crystal, space group, system, method, remark, result
Cs₂Pt₃Se₄, #69, hole carriers, HSE06+SOC, -, thermoelectric power at 600 K and a carrier density of 1e+18 cm⁻³ 602 μV/K; thermoelectric power at 600 K and a carrier density of 1e+19 cm⁻³ 405 μV/K; thermoelectric power at 600 K and a carrier density of 1e+20 cm⁻³ 221 μV/K; thermoelectric power at 600 K and a carrier density of 1e+21 cm⁻³ 99 μV/K
AuTe₂Cl, #63, electron transport, HSE06+SOC, -, thermoelectric power at 600 K and a carrier density of 1e+19 cm⁻³ 6 μV/K
YAs₃O₉, #9, electron transport, r2SCAN+SOC, -, thermoelectric power at 600 K and a carrier density of 1e+21 cm⁻³ -34 μV/K
Ba₂BiSbS₅, #36, hole carriers, r2SCAN+SOC, "The undoped crystal's own electrons and holes change the coefficient by 10 μV/K or more up to 10²⁰ per cm³ at 300 K, up to 10²⁰ at 600 K and up to 10²⁰ at 900 K, and the second set's often at heavier doping and lower temperature too. Those values hang on the gap, and on giving electrons and holes the same relaxation time. r2SCAN can close a real gap. HSE06 gives these bands a gap of 0.22 eV", thermoelectric power at 600 K and a carrier density of 1e+21 cm⁻³ 30 μV/K
Mg₂Pb, #225, electron transport, HSE06+SOC, -, thermoelectric power at 600 K and a carrier density of 1e+18 cm⁻³ -66 μV/K; thermoelectric power at 600 K and a carrier density of 1e+19 cm⁻³ -69 μV/K; thermoelectric power at 600 K and a carrier density of 1e+20 cm⁻³ -87 μV/K; thermoelectric power at 600 K and a carrier density of 1e+21 cm⁻³ -77 μV/K
Sr₂GeTe₂S₂, #11, hole carriers, r2SCAN+SOC, "The undoped crystal's own electrons and holes change the coefficient by 10 μV/K or more up to 10¹⁸ per cm³ at 600 K and up to 10¹⁹ at 900 K, and the second set's often at heavier doping and lower temperature too. Those values hang on the gap, and on giving electrons and holes the same relaxation time. r2SCAN usually makes a gap too narrow. HSE06 gives these bands a gap of 0.99 eV", thermoelectric power at 600 K and a carrier density of 1e+21 cm⁻³ 43 μV/K
nevskite (BiSe), #164, electron transport, r2SCAN+SOC, "The undoped crystal's own electrons and holes change the coefficient by 10 μV/K or more up to 10²⁰ per cm³ at 300 K, up to 10²⁰ at 600 K and up to 10²⁰ at 900 K, and the second set's often at heavier doping and lower temperature too. Those values hang on the overlap, and on giving electrons and holes the same relaxation time. r2SCAN can close a real gap. HSE06 gives these bands no gap", thermoelectric power at 600 K and a carrier density of 1e+21 cm⁻³ -47 μV/K
CaS2O7, P-1, electrons, HSE06+SOC, -, thermoelectric power at 600 K and a carrier density of 1e+21 cm⁻³ -36 μV/K
IrGa₂, #63, hole carriers, HSE06+SOC, -, thermoelectric power at 600 K and a carrier density of 1e+21 cm⁻³ 1 μV/K
C12H2AgBr2N4, P-1, electrons, r2SCAN+SOC, "The undoped crystal's own electrons and holes change the coefficient by 10 μV/K or more up to 10¹⁸ per cm³ at 300 K, up to 10²⁰ at 600 K and up to 10²⁰ at 900 K, and the second set's often at heavier doping and lower temperature too. Those values, of which some even have their sign reversed, hang on the gap, and on giving electrons and holes the same relaxation time. r2SCAN usually makes a gap too narrow. HSE06 gives these bands a gap of 0.55 eV", thermoelectric power at 600 K and a carrier density of 1e+19 cm⁻³ -18 μV/K
Bi3AsSe3, P21/m, electrons, r2SCAN+SOC, "The undoped crystal's own electrons and holes change the coefficient by 10 μV/K or more up to 10¹⁹ per cm³ at 300 K, up to 10¹⁹ at 600 K and up to 10²⁰ at 900 K, and the second set's often at heavier doping and lower temperature too. Those values hang on the gap, and on giving electrons and holes the same relaxation time. r2SCAN usually makes a gap too narrow. HSE06 gives these bands a gap of 0.04 eV", thermoelectric power at 600 K and a carrier density of 1e+18 cm⁻³ -39 μV/K
hexagonal Ge₂Sb₂Te₅, #164, electron transport, HSE06+SOC, -, thermoelectric power at 600 K and a carrier density of 1e+18 cm⁻³ -90 μV/K; thermoelectric power at 600 K and a carrier density of 1e+20 cm⁻³ -156 μV/K; thermoelectric power at 600 K and a carrier density of 1e+21 cm⁻³ -108 μV/K